Calculated properties

As_Ti defect at a depth of 1.3 Å in Si-terminated C49-TiSi2(021), axes a < c < b, As relaxes off the site | BEEF-vdW on rescaled rev-vdW-DF2 geometries (remark: the same calculation in rev-vdW-DF2 missed its lab check on pure metals; the real surface would probably be partly covered by its own adatoms; metastable, as the impurity lies lower away from the site) | substitution energy (As taken from gaseous AsH3 minus 3/2 H2, Ti returned to solid Ti): 1.74 eV
Zn_Si in Ti5Si3(0001) (Si/Ti-terminated, site depth 2.6 Å) | RPBE on rescaled rev-vdW-DF2 geometries (remark: the same calculation in rev-vdW-DF2 missed its lab check on pure metals) | substitution energy (Zn taken from solid Zn, Si returned to solid Si): 1.68 eV | segregation energy (from the like site 5.1 Å deep, negative if this site is favored): -0.10 eV